First-principles data

intermetallic RuRh3 in P63/mmc | PET-OMat-S (machine-learned potential) | mean atomic volume: 14.0 Å³ per atom
Ru2Pd2SbAs in P-4m2 | PET-OMAD-S (machine-learned potential) | mean atomic volume: 16.9 Å³ per atom
ScBi2S4Cl in C2/m | PET-OMat-S (machine-learned potential) | mean atomic volume: 25.3 Å³ per atom
intermetallic Co2Cu2Al in R-3m | MACE-MPA-0 (machine-learned potential) | mean atomic volume: 11.8 Å³ per atom
barium strontium zirconium oxide BaSr5ZrO8 in Immm | PBEsol | mean atomic volume: 17.7 Å³ per atom
sodium platinum sulfide Na2PtS2 in Immm | GAM | mean atomic volume: 20.7 Å³ per atom
intermetallic Fe3InSnPb in Amm2 | r2SCAN | mean atomic volume: 19.1 Å³ per atom
Sr2AgSbO6 in I4/m | PBEsol | mean atomic volume: 13.3 Å³ per atom
intermetallic Co2PtPd in P4/mmm | EAM (force field) | mean atomic volume: 13.0 Å³ per atom
ordered In0.5Ga0.5S in C2/c | r2SCAN | mean atomic volume: 24.8 Å³ per atom
zirconium indium nitride ZrInN2 in P4/nmm | r2SCAN | mean atomic volume: 12.4 Å³ per atom
Ti2Ni3PdSi2Ge2 in C2 | PET-OMat-S (machine-learned potential) | mean atomic volume: 14.1 Å³ per atom